First-principles data

ferroelectric orthorhombic HfO2, Zr–La defect pair (Zr_Hf–La_Hf), charge 0, spin 1/2, about C1 symmetry, nucleus: Hf with 7 O at 2.02 to 2.25 Å, 2.1 Å from the atom with the most spin
functional: HSE06
remark: a lower, rearranged state exists; the electron may be partly the host's own
site spin magnetisation (Voronoi-cell integration): -0.012 electrons
integrated s spin density inside the atomic PAW sphere: -0.001 electrons
d-orbital spin population in the atom's PAW sphere: -0.012 electrons

4H-SiC [P63mc], Ga–Be defect pair (Ga_Si–Be_Si), 4H polytype, charge 0, spin 1/2, on the hexagonal site of Si and the hexagonal site of Si, about C1 symmetry, nucleus: Si with 4 C at 1.85 to 1.91 Å, 1.85 Å from the atom with the most spin
functional: r²SCAN on HSE06 geometries
remark: not fully relaxed; probably depends on the cell's size
site spin magnetisation (Voronoi-cell integration): 0.002 electrons